Computed values

Crystal	Space group	Case	Functional	Remark	Result
a-InGaZnO (In:Ga:Zn = 1:1:4)	-	Zn atom (bonded to 3 O; to 4 O without the defect; 1.65 Å from the defect) at an O vacancy (charge 0; the missing O was bonded to 1 In and 3 Zn; nearest metals Zn at 1.5 Å, Zn at 1.6 Å, Zn at 1.6 Å, In at 2.4 Å and Zn at 3.6 Å)	LAK on r2SCAN geometries	such values missed their lab check; a learned potential made the glass	quadrupole coupling C_Q of ⁶⁷Zn -22.8 MHz
Si(100)-(2×1) with one OH and one H coadsorbed on each dimer in a non-alternating arrangement along the row	-	In atom (bonded to 3 Cl, and to O of the surface) of intact adsorbed InCl3, at a coverage of 0.85/nm²	PBEsol ΔSCF on r2SCAN+rVV10 geometries	not checked against measurements; the surface is metastable, as it has a lower form; less sure, as electrons probably drifted into a level that the hole pulls down	core-level In 3d5/2 binding-energy shift (relative to In bonded to 3 Cl in gaseous InCl3) -2.89 eV
reactant complex of the gas-phase ligand exchange Cu(P(CH3)3)(acac) + SiH3N(CH3)2 → Cu(N(CH3)2)(P(CH3)3) + SiH3OC(CH3)(CHC(CH3)(O))	-	singlet; acac: acetylacetonate	PW6B95-D3(BJ)//ωB97X-D3(BJ)	not checked against measurements	enthalpy at 298 K relative to the separated reactants -40.0 kJ/mol
Re-doped Σ5 (210)[001] symmetric tilt grain boundary of bcc W	-	solute coverage of one atom per 0.90 nm²	DFT (r2SCAN)	not checked against measurements	free-surface segregation energy from a substitutional site in bulk W (negative if bound) (solute at its most stable site on either fracture surface) -0.49 eV
a single Au adatom on monolayer 1T-PtS2	-	-	r2SCAN+rVV10	this method missed its lab check on metal adatoms; may depend on the cell and k-mesh	adsorption energy from the free atom (negative if bound) -1.398 eV
CHOH* → HCO* + H* on Si-terminated ZrSi2(021) (c < a < b)	-	-	harmonic transition-state theory on r2SCAN+rVV10//rev-vdW-DF2	the same calculation in rev-vdW-DF2 missed its lab check on barriers	log10 of the forward rate constant in s⁻¹ (200 °C) 8.5; log10 of the forward rate constant in s⁻¹ (300 °C) 9.3; log10 of the forward rate constant in s⁻¹ (400 °C) 9.8; log10 of the backward rate constant in s⁻¹ (300 °C, per site at unit coverages) 1.9
monoclinic ZrO2	P21/c	Ni on Zr's site, net spin 1 μB at charge +1 and 2 μB at charge 0	DFT (r2SCAN)	the same atoms are lower as another defect; the spin is unsure; a lower electronic state was found; such values missed their lab check	relaxation energy (charge +1, from the geometry of charge 0) 0.82 eV; Huang Rhys factor (charge +1, from the geometry of charge 0) 15; effective phonon energy (charge +1, along the +1/0 configuration coordinate) 45 meV; relaxation energy (charge 0, from the geometry of charge +1) 0.96 eV; Huang Rhys factor (charge 0, from the geometry of charge +1) 20; effective phonon energy (charge 0, along the +1/0 configuration coordinate) 42 meV
interstitial O near the interface of amorphous Al2O3 on amorphous InGa3Zn2O8	-	2.2 Å into the amorphous InGa3Zn2O8 from interface 1, bonded to 1 Al + 1 In + 1 Zn at charge +2, bonded to 2 Al + 1 Ga + 1 Zn at charge -2	hybrid DFT (HSE06)	one site in one model; a metastable level; the defect moves or rebonds away from this site; not converged with the cell's size; its depth differs with its charge; this method missed its lab check; includes rebonding	vertical level above valence band of amorphous InGa3Zn2O8 (charge -1 to -2) 3.78 eV; relaxation energy after the vertical transition (charge -1 to -2) 2.77 eV; mass-weighted displacement ΔQ between the charge states (-1/-2) 15.9 amu^½ Å